Calculations on a (010)-oriented surface of In$_2$AgNi (space group Imm2) (slab thickness = 10.8 Å) with DFT (r2SCAN) yield a work function φ of 4.23 eV.